Calculated properties

Sb1 Ta1 Zr1 [#139] by DFT-r2SCAN -> density 10.35 g/cm³, E$_{hull}$ (compound itself excluded from the hull) 13 meV per atom, cohesive energy per atom 5.94 eV/atom, electronic density of states at the Fermi level N(E$_{F}$) 0.45 per eV per atom
Cd2 Hg1 S3 [#9] by r2SCAN+rVV10 -> density 5.72 g/cm³, E$_{hull}$ (compound itself excluded from the hull) 18 meV per atom, cohesive energy per atom 2.69 eV/atom
Au1 Tl8 [#139] by DFT-PBEsol -> density 12.31 g/cm³, E$_{hull}$ (compound itself excluded from the hull) 38 meV per atom, electronic density of states at the Fermi level N(E$_{F}$) 0.56 per eV per atom
Cd2 Se4 Sn1 [#82] by r2SCAN+rVV10 -> density 5.55 g/cm³, E$_{hull}$ (compound itself excluded from the hull) 13 meV per atom, cohesive energy per atom 3.01 eV/atom
Mg14CdBi [P-6m2] by DFT-r2SCAN -> density 3.02 g/cm³, E$_{hull}$ (compound itself excluded from the hull) 41 meV per atom, cohesive energy per atom 1.74 eV/atom, electronic density of states at the Fermi level N(E$_{F}$) 0.35 per eV per atom
Ge1 In1 Na1 Se4 [#82] by r2SCAN+rVV10 -> density 4.54 g/cm³, E$_{hull}$ (compound itself excluded from the hull) 13 meV per atom, cohesive energy per atom 3.35 eV/atom
MgZr(BO3)2 [R-3] by DFT-r2SCAN -> density 3.93 g/cm³, E$_{hull}$ (compound itself excluded from the hull) 14 meV per atom, cohesive energy per atom 6.70 eV/atom
Al2 C1 S1 [#164] by r2SCAN+rVV10 -> density 2.64 g/cm³, E$_{hull}$ (compound itself excluded from the hull) -28 meV per atom, cohesive energy per atom 5.30 eV/atom
C4 Ga1 V8 [#12] by DFT-r2SCAN -> density 6.03 g/cm³, E$_{hull}$ (compound itself excluded from the hull) 41 meV per atom, cohesive energy per atom 5.97 eV/atom, electronic density of states at the Fermi level N(E$_{F}$) 0.69 per eV per atom
Gd2S3-type Sc$_{2}$O$_{3}$, spin polarisation off by DFT-r2SCAN -> density 4.43 g/cm³, cohesive energy per atom 7.01 eV/atom; vs lab value: Sc2O3 (Ia-3): cohesive energy 7.07 eV per atom (heats of formation); Sc2O3 (cubic, Ia-3): density 3.864 g/cm³ (298 K)
C1 Nd3 Tl1 [#221] by DFT-r2SCAN -> density 8.00 g/cm³, E$_{hull}$ (compound itself excluded from the hull) -18 meV per atom, electronic density of states at the Fermi level N(E$_{F}$) 0.30 per eV per atom
Bi1 In1 S1 [#12] by vdW-DF-cx -> density 6.94 g/cm³, E$_{hull}$ (compound itself excluded from the hull) 57 meV per atom
NaAlPH [P63mc] by r2SCAN+rVV10 -> density 1.99 g/cm³, E$_{hull}$ (compound itself excluded from the hull) -66 meV per atom, cohesive energy per atom 3.27 eV/atom
C2 O1 Ti6 [#12] by DFT-r2SCAN -> density 4.63 g/cm³, E$_{hull}$ (compound itself excluded from the hull) 40 meV per atom, cohesive energy per atom 6.27 eV/atom, electronic density of states at the Fermi level N(E$_{F}$) 0.47 per eV per atom
B4 W1 Y1 [#55] by DFT-r2SCAN -> density 8.25 g/cm³, E$_{hull}$ (compound itself excluded from the hull) -44 meV per atom, cohesive energy per atom 6.78 eV/atom
Li3NbO4 [I-43m] by DFT-r2SCAN -> density 3.99 g/cm³, E$_{hull}$ (compound itself excluded from the hull) -35 meV per atom, cohesive energy per atom 5.44 eV/atom